| compound | symmetry | method | ρλ figure of merit along the worst transport axis [×10⁻¹⁶ Ω m²] |
|---|---|---|---|
| Ca₂Rh₂Sn | C2/c | r2SCAN | 51.9 |
| Ba₃InN | C2/m | r²SCAN+rVV10 | 228 |
| Mg₆AgGa₅ | Cmmm | r2SCAN | 11.0 |
| HfZnAl₄ | Cmmm | r2SCAN | 19.0 |